Rh(111) with adsorbed CH₂CHOH / detailed balance with unit sticking on optB88-vdW//rev-vdW-DF2 (remark: the same calculation in rev-vdW-DF2 missed its lab check on binding energies) / log10 of the rate constant for desorption in s⁻¹ at 200 °C: 4.3 / log10 of the rate constant for desorption in s⁻¹ at 300 °C: 6.6 / log10 of the rate constant for desorption in s⁻¹ at 400 °C: 8.3